Computed values

We ran r2SCAN on orthorhombic TbTeBr (Pmmn, No. 59) (remark: 4f moments left out) and found that its magnetic moment is 0.0 μB per atom.
When Ba3SrZn2W2O12 (R3m) is calculated with r2SCAN, the magnetic moment is 0.0 μB per atom.